According to DFT-LDA, H8CdCuO4Cl4 [P-1] has a highest spin moment of any atom of 0.538 μB.